DFT results

* Ga3AlNSb3 in R3m: LDA (remark: doubtful: it includes the strain energy of another functional's geometry) formation energy from the elements 0.09 eV per atom
* Li2Ge2Te3 in C2/m: PBEsol formation energy from the elements -0.38 eV per atom
* sodium tellurate(VI) in Cmcm: MACE-MPA-0 (machine-learned potential) formation energy from the elements -1.50 eV per atom; vs observed: Na2TeO4 (phase not stated): formation enthalpy = -1309 kJ/mol, or -1.938 eV/atom
* MgSnZn4O6 in P3: WC (remark: doubtful: it includes the strain energy of another functional's geometry) formation energy from the elements -1.58 eV per atom
* Ti2CoNi in I4/mmm: PBEsol formation energy from the elements -0.25 eV per atom
* MgLi2SiS2Se2 in Pm, ordering with Pm symmetry, 58% of pairs unlike: PBEsol formation energy from the elements -1.05 eV per atom
* InPS in C2/m: optB88-vdW formation energy from the elements -0.34 eV per atom
* ordered In0.75Al0.25P0.75As0.25 in Amm2: BEEF-vdW formation energy from the elements -0.28 eV per atom
* Sc2TiNbGe2 in P-4m2: HSE06 (remark: doubtful: it includes the strain energy of another functional's geometry) formation energy from the elements -0.80 eV per atom
* Cs2HAuBr6 in I4/mmm: MS-PBEl (remark: doubtful: it includes the strain energy of another functional's geometry) formation energy from the elements -0.93 eV per atom
* Ni4BPb in P4/mmm: HSE06 formation energy from the elements 0.05 eV per atom
* In3Al4AsP6 in R3m: PBEsol formation energy from the elements -0.37 eV per atom
* SrPb2Te3 in P-3m1: PBEsol formation energy from the elements -0.81 eV per atom
* Ba3Ag3Cd2InGe6 in F222: PET-OMat-S (machine-learned potential) formation energy from the elements -0.37 eV per atom
* MgFe6As4 in P-6m2: PBEsol formation energy from the elements -0.23 eV per atom
* Ba3Pd2Ag2 in Immm: LDA (remark: doubtful: it includes the strain energy of another functional's geometry) formation energy from the elements -0.37 eV per atom
* H3PS4 in Cm: rev-vdW-DF2 formation energy from the elements -0.18 eV per atom
* RbSeO4F in P-1: PBEsol+D3 (remark: doubtful: it includes the strain energy of another functional's geometry) formation energy from the elements -0.79 eV per atom
* HfTa2SiC3 in R3m: OFR2 (remark: doubtful: it includes the strain energy of another functional's geometry) formation energy from the elements -0.46 eV per atom
* V2Ta4C3N3 in P3m1: PET-OMat-S (machine-learned potential) formation energy from the elements -0.73 eV per atom
* Ta3W4 in R3m: LDA (remark: doubtful: it includes the strain energy of another functional's geometry) formation energy from the elements -0.08 eV per atom
* MoCo2Pt in P4/mmm: PBEsol formation energy from the elements -0.10 eV per atom
* tetraarsenic triselenide in R-3m: r2SCAN+D3(BJ) formation energy from the elements -0.06 eV per atom
* CaInSbSe in R3m: rMS-RPBEl formation energy from the elements -0.85 eV per atom
* TaAg5Zn4 in P4/mmm: MACE-MPA-0 (machine-learned potential) formation energy from the elements 0.04 eV per atom
* RbMnC3N3 in Fm-3m: PBEsol formation energy from the elements -0.17 eV per atom
* YCrB4 in Cmmm: OFR2 formation energy from the elements -0.68 eV per atom
* AuPd2CuSn2 in P3m1: PET-OMat-S (machine-learned potential) formation energy from the elements -0.27 eV per atom
* Sc2MnCuCd4 in Amm2: SevenNet-l3i5 (machine-learned potential) formation energy from the elements -0.09 eV per atom
* Pt6HfGe4 in P-6m2: HSE06 formation energy from the elements -0.65 eV per atom
* LiCdCl3 in Cmc21: r2SCAN+D3(BJ) formation energy from the elements -1.65 eV per atom
* Mg4NiPdGe2 in P-6m2: PBEsol formation energy from the elements -0.36 eV per atom